Simulation summary

ordered CdS0.5Se0.5 (I-42d) by DFT-PBEsol → compression modulus 57 GPa
TiTa2Nb6 (C2/m) by PET-MAD-S 1.6 (machine-learned potential) → compression modulus 118 GPa